DFT results

AlRe2 (I4/mmm), antisite mixing between the sublattices, long-range order parameter -0.01, where 1 is ordered and 0 random
functional: PBEsol
remark: a cell changed shape, which a film might not allow
minimum interatomic distance r_min for Al-Al pairs: 2.55 angstrom
shortest Al–Re distance: 2.48 angstrom
minimum interatomic distance r_min for Re-Re pairs: 2.50 angstrom

Al3Ni5 (Cmmm), antisite mixing between the sublattices, long-range order parameter 0.00, where 1 is ordered and 0 random
functional: PBEsol
remark: a cell changed shape, which a film might not allow
minimum interatomic distance r_min for Al-Al pairs: 2.48 angstrom
shortest Al–Ni distance: 2.32 angstrom
minimum interatomic distance r_min for Ni-Ni pairs: 2.36 angstrom

PdAl (P213), antisite disorder, long-range order parameter 0.75, where 1 is ordered and 0 random
functional: PBEsol
minimum interatomic distance r_min for Al-Al pairs: 2.55 angstrom
shortest Al–Pd distance: 2.39 angstrom
minimum interatomic distance r_min for Pd-Pd pairs: 2.64 angstrom

AlCu (C2/m), Cu randomly substituted for Al, 12.0 per 100 lattice sites, or 24% of the Al sites
functional: PBEsol
remark: a cell changed shape, which a film might not allow
minimum interatomic distance r_min for Al-Al pairs: 2.69 angstrom
shortest Al–Cu distance: 2.34 angstrom
minimum interatomic distance r_min for Cu-Cu pairs: 2.35 angstrom